substrate-free ZrO2 film 6 cation layers thick, cut parallel to the (001) plane of the monoclinic P21/c crystal, 2×1 cell, bare, doped with 2 Lu for Zr and 1 O vacancy per 54 Å² cell, dopants in the second cation layer by one-shot HSE06 on r2SCAN+rVV10 orbitals and geometries (remark: not checked against measurements; includes a move of the O vacancy to the surface) → E_sol(Lu), bixbyite Lu2O3 consumed, monoclinic ZrO2 released 0.066 eV per Lu
free-standing (0001) La2O3 slab (hexagonal, P-3m1) comprising 6 cation layers, indexed on a 3.9 × 3.9 × 6.1 Å cell, 2×2 cell, bare, doped with 1 Lu for La per 53 Å² cell, dopants in the outermost cation layer by PBEsol on r2SCAN+rVV10 geometries (remark: not checked against measurements) → solution energy (taking up bixbyite Lu2O3 and giving off hexagonal La2O3) 1.071 eV per Lu, vacuum-level offset of the doped film minus that of the undoped film (dopant-side face relative to the opposite face) -0.18 eV
unsupported (110) slab of rutile TiO2 (space group P42/mnm) containing 6 cation layers, 2×1 cell, bare, doped with 2 Lu for Ti and 1 O vacancy per 38 Å² cell, dopants in the middle layers by one-shot HSE06 on r2SCAN+rVV10 orbitals and geometries (remark: not checked against measurements) → solution energy (taking up bixbyite Lu2O3 and giving off rutile TiO2) 1.210 eV per Lu